DFT results

We ran ωB97M-V/SMD//B3LYP-D4 on the aqueous cleavage of the Si-N bond of Si(NH2)2(OH)-NHSiH3 (a cluster model of silicon nitride) by NH2OH (by its O) (explicit solvation by 3 further H2O, 1 mol dm⁻³ etchant, by an associative mechanism) (remark: this method missed its lab check) and found that its Gibbs energy of the fourth transition state relative to the separated reactants (Si-N breaks, 25 °C) is 38.1 kJ/mol and its Gibbs energy of the product complex relative to the separated reactants (25 °C) is -25.9 kJ/mol.